amorphous InGaZnO4 (cooled at 270 K/ps), O atom (neighbours Ga at 1.82 Å (which has 4 O), In at 2.14 Å (5 O), In at 2.20 Å (6 O)), defect-free, quenched sample 4
functional: r²SCAN
remark: not checked against measurements; a learned potential made the glass
initial-state chemical shift of the O 1s binding energy from its mean in the defect-free film: -0.52 eV